First-principles data

rSCAN run on SnSb (P-6m2) finished: near-Fermi-level density of states (DOS, window half-width ≈ 0.4 eV) = 0.500 states/eV per atom
PBE+U run on MoFeSr3O7 (I4mm, #107) finished: largest on-site spin moment = 4.200 μ_B
GGA-PBE run on Li16Sb2N8O (R-3, #148) finished: volume per atom = 10 Å^3/atom
GGA-PBEsol run on Y2Pd2Pb (P4/mbm), on the lattice of Lu2Pd2Pb finished: near-Fermi-level density of states (DOS, window half-width ≈ 0.2 eV) = 0.561 states/eV per atom